Computed values

Within r²SCAN+rVV10 with HSE06 band edges, the hexagonal Zr(101̄0)/wolframite-type InNbO₄(010) interface (remark: this method failed a lab check: a barrier's change between two metals on one substrate) is found to have an electron barrier of 0.72 eV and a hole barrier of 4.15 eV.

Within r²SCAN+rVV10 with HSE06 band edges, the TiN(001)/Al₂O₃(0001) (corundum structure) interface is found to have an electron barrier of 3.03 eV.

Fm-3m Co2FeAl(110) on Imma SiB3(110) was studied in r²SCAN+rVV10 with HSE06 band edges (remark: this method failed a lab check: a barrier's change between two metals on one substrate), where its electron barrier equals 0.91 eV and its hole barrier equals 1.28 eV.

the Hf₂Ga–6H-SiC(0001̄) interface was studied in r²SCAN with HSE06 band edges (remark: this method failed its lab check), where its electron barrier equals 0.14 eV and its hole barrier equals 2.77 eV.